DFT results

According to GGA-PBEsol, monoclinic strontium lead copper oxide (SrPbCu$_4$O$_6$) in C2/m (ε_[100] = -4.5%, uniaxial) has a volume of 13 Å³ per atom.
At the BLYP+D3 level, monoclinic BaCF in C2/m (shear strain of +4.5% between the [100] and [010] directions) shows an electron effective mass of 0.90 electron masses.
According to MS1, cubic hafnium gallium sulfide (Hf$_4$GaS$_8$) in F-43m has a formation energy of -1.4 eV per atom.
At the GGA-PBEsol level, orthorhombic Ni$_6$Cu$_5$Al intermetallic in Immm shows a density of states within about 0.4 eV of the Fermi level of 1.095 states/eV per atom.
At the PET-OMat-S (machine-learned potential) level, tetragonal TaPt$_7$ intermetallic in I4/mmm shows a shear modulus (Hill average) of 74.05 GPa, a Young's modulus (Hill average) of 201.7 GPa, an elastic constant C11 of 307.2 GPa, an elastic constant C12 of 213.5 GPa, an elastic constant C13 of 208.0 GPa and an elastic constant C33 of 311.1 GPa.
At the r²SCAN level, orthorhombic zirconium nickel germanide (Zr$_3$Ni$_4$Ge$_4$) in Immm shows a density of states within about 0.4 eV of the Fermi level of 0.406 states/eV per atom.
At the v2-sregTM level, Ba2LaTaO6 in R-3 (remark: doubtful: the cell's symmetry or starting geometry may have kept it from a lower structure) shows a calculated band gap of 3.8 eV.
According to GGA-PBEsol, La2Ni4AuSi3 in P-4m2 has a volume of 16 Å³ per atom.
At the r²SCAN level, orthorhombic ordered Ta$_{0.5}$Nb$_{0.5}$VCr in Imm2 shows a lattice constant a of 4.902 Å, a lattice constant b of 5.028 Å, a lattice constant c of 6.981 Å, a density of 9.260 g/cm³ and a mean distance to the nearest neighbour of 2.602 Å.
According to EAM (force field), fluorite-type purple plague (under biaxial strain of +2% in the (111) plane) has an energy relative to the unstrained cell of -16.74 meV/atom and a mean in-plane stress, positive in tension of -4.196 GPa.
At the rVV10 level, triclinic C$_4$H$_4$N$_2$O$_3$ in P-1 (remark: doubtful) shows a hole mass (harmonic mean over directions) of 4.552 m_e.
At the GGA-PBEsol level, Ti6C5S in C2/m shows a calculated band gap of 0.0 eV.
At the GGA-PBEsol level, orthorhombic calcium zirconate in Pnma (at p = 12 GPa) shows a calculated smallest direct gap of 4.137 eV.
According to GGA-PBEsol, tetragonal CoPt$_4$ intermetallic in I4/mmm (ferromagnetic (001) sheets with alternating magnetization) has a lattice constant a of 2.718 Å, a lattice constant c of 19.20 Å, a density of 19.65 g/cm³ and a mean distance to the nearest neighbour of 2.647 Å.
At the HSE06 level, SrGa6 in P4/mmm shows a density of states within about 0.2 eV of the Fermi level of 0.264 states/eV per atom.
At the r2SCAN+D3(BJ) level, HfSbTe4 in P-3m1 (C2/m order with 0% unlike pairs) shows a density of 7.002 g/cm³ and a mean distance to the nearest neighbour of 2.931 Å.